Computed values

[PBEsol] CaZrIr6Si4 in P6/mmm: DOS near EF (about ±0.4 eV) = 0.344 states/eV per atom
[PET-OMat-S (machine-learned potential)] rhombohedral lithium nickel dioxide: volume = 8.7 Å^3/atom
[AM05] CaMgPI in R3m: theoretical direct band gap = 2.340 eV
[SevenNet-0 (machine-learned potential)] AgZn2InSe4 in I-42m: shear modulus (VRH average) = 14.05 GPa, aggregate Young's modulus Y (VRH) = 38.39 GPa, C11 = 59.97 GPa, C12 = 42.09 GPa, C13 = 41.93 GPa, C33 = 60.41 GPa